First-principles data

When an isolated Na atom adsorbed on the basal plane of single-layer 1T-HfS2 is calculated with r2SCAN+rVV10 (remark: may depend on the cell and k-mesh), the nearest-neighbor S distance at the lowest-energy site is 2.74 angstrom, the elevation above the unadsorbed surface's outermost atom at the energetically lowest site is 1.76 angstrom, the Bader charge at the most stable site is 0.91 e and the unsigned Hirshfeld spin moment of the adatom in its ground-state adsorption site is 0.00 μ_B.
We ran r2SCAN+rVV10 on an isolated S atom adsorbed on the basal plane of single-layer 1T-ZrS2 and found that its shortest distance to an S atom at the transition state of the lowest-barrier hop is 2.31 angstrom, its height above the topmost atom of the clean surface at the saddle point of the lowest-barrier hop is 0.97 angstrom, its atoms-in-molecules (AIM) charge at the saddle point of the minimum-barrier hop is -0.28 e and its adatom spin moment magnitude (Hirshfeld) at the lowest-barrier hopping saddle point is 0.00 μ_B.
When a single Mn adatom on monolayer MoS2 under 3% of biaxial tension is calculated with r2SCAN+rVV10 (remark: may depend on the cell and k-mesh; functionals disagree on its spin), the shortest distance to an S atom at the transition state of the lowest-barrier hop is 2.48 angstrom, the height above the topmost atom of the clean surface at the saddle point of the lowest-barrier hop is 1.80 angstrom, the atoms-in-molecules (AIM) charge at the saddle point of the minimum-barrier hop is 0.81 e and the adatom spin moment magnitude (Hirshfeld) at the lowest-barrier hopping saddle point is 5.48 μ_B.